Crystal; Case; Functional; Remark; Lower bound on log10(r_uptake on Mo(110) / r_uptake on SiO₂) at 150 °C; Lower bound on log10(r_uptake on Mo(110) / r_uptake on SiO₂) at 250 °C; Lower bound on log10(r_uptake on Mo(110) / r_uptake on SiO₂) at 350 °C; log10(uptake rate on Mo(110) / uptake rate on SiO₂) at 150 °C, upper limit; log10(uptake rate on Mo(110) / uptake rate on SiO₂) at 250 °C, upper limit; log10(uptake rate on Mo(110) / uptake rate on SiO₂) at 350 °C, upper limit
pair of bare Mo(110) and, as its reference, amorphous SiO₂ with 4.1 OH/nm²; initial uptake of RuO4 with no inhibitor, 10 Pa precursor partial pressure; transition-state theory on rev-vdW-DF2//r2SCAN+rVV10 (no better than guessing on published processes); "this method missed its lab check on sticking probabilities; first steps on ideal surfaces, not a film's selectivity; one patch of a glass that a learned potential made; the limits are for a further step that takes 1 s or no time; the slab has a lower form; this approach missed its lab check on selectivity; uptake on Mo(110) may be too high"; 12.2; 10.7; 9.6; 24.7; 23.1; 21.9